PBEsol gives monoclinic Sr4GeTeI2 (No. 10) (under uniaxial strain of -1.5% in the [100] direction) a volume of 37 Å³/atom. HSE06 gives monoclinic Ag2SnPbBr6 (No. 8) a calculated band gap of 3.3 eV.